First-principles data

Task: estimate the rVV10 result for RhCu (Pm-3m).
Answer: electronic density of states near the Fermi level (within about 0.2 eV) 1.186 states/eV per atom, average Fermi velocity 3.302 10⁵ m/s, electron spin polarization in an energy window around EF -41.54 %, Voigt–Reuss–Hill shear modulus 45.47 GPa, Hill Young's modulus EH 125.5 GPa and c11 184.1 GPa

Task: estimate the MS1 result for Sc2Ni2Ge (Immm).
Answer: electronic density of states near the Fermi level (within about 0.2 eV) 0.691 states/eV per atom

Q: What does r2SCAN give for Pt2ZnGa2 (P-3m1)?
A: The electronic density of states near the Fermi level (within about 0.2 eV) is 0.270 states/eV per atom.

Task: estimate the LDA result for AgCu3Ga2 (P3m1) (constrained to the AgCu3Al2 lattice).
Answer: electronic density of states near the Fermi level (within about 0.2 eV) 0.293 states/eV per atom

Q: What does SCAN+rVV10 give for Si7C (Amm2) (+1.12% [100]/[001] shear strain)?
A: The electronic density of states near the Fermi level (within about 0.2 eV) is 0.059 states/eV per atom, the strain energy Es is 0.598 meV/atom and the shear stress τ is 0.987 GPa.

Task: estimate the r2SCAN result for TaZrCGe (P-6m2).
Answer: electronic density of states near the Fermi level (within about 0.2 eV) 0.500 states/eV per atom

Task: estimate the WC result for FeGa (Cmcm) (remark: not the ground state).
Answer: electronic density of states near the Fermi level (within about 0.2 eV) 0.871 states/eV per atom, average Fermi velocity 2.783 10⁵ m/s, electron spin polarization in an energy window around EF -51.81 % and maximum site-projected spin moment 2.014 μB

Q: What does PBEsol give for Zr2NbMo3 (R-3m)?
A: The electronic density of states near the Fermi level (within about 0.2 eV) is 0.654 states/eV per atom, the Voigt–Reuss–Hill shear modulus is 60.75 GPa, the Hill Young's modulus EH is 164.5 GPa, the c11 is 276.9 GPa, the c12 is 152.1 GPa and the c13 is 139.1 GPa.

Q: What does r²SCAN+rVV10 give for Ta4Mo (I4/m)?
A: The electronic density of states near the Fermi level (within about 0.2 eV) is 0.986 states/eV per atom.

Q: What does rev-vdW-DF2 give for δ-AuSn (uniaxial [0001] strain of +1%, laterally clamped)?
A: The electronic density of states near the Fermi level (within about 0.2 eV) is 0.343 states/eV per atom, the average Fermi velocity is 11.44 10⁵ m/s, the strain energy Es is 1.167 meV/atom and the uniaxial stress (tension positive) is 1.340 GPa.

Q: What does HSE06 give for TiNiSi2 (P4/nmm)?
A: The electronic density of states near the Fermi level (within about 0.2 eV) is 0.409 states/eV per atom.

Task: estimate the MS2 result for WTiMo2C4 (Pmm2).
Answer: electronic density of states near the Fermi level (within about 0.2 eV) 0.516 states/eV per atom

Q: What does HSE06 give for Pb2Ge3 (C2/m)?
A: The electronic density of states near the Fermi level (within about 0.2 eV) is 0.106 states/eV per atom.

Task: estimate the HSE06 result for Y2ZrIr3 (P-3m1).
Answer: electronic density of states near the Fermi level (within about 0.2 eV) 0.515 states/eV per atom

Q: What does PBEsol give for YAgCuIn (F-43m)?
A: The electronic density of states near the Fermi level (within about 0.2 eV) is 0.352 states/eV per atom, the average Fermi velocity is 7.090 10⁵ m/s, the Voigt–Reuss–Hill shear modulus is 32.26 GPa, the Hill Young's modulus EH is 86.81 GPa, the c11 is 121.4 GPa and the c12 is 79.79 GPa.

Task: estimate the r2SCAN result for MgPd3Pt2 (P-3m1) (constrained to the MgPd3Ag2 lattice).
Answer: electronic density of states near the Fermi level (within about 0.2 eV) 0.850 states/eV per atom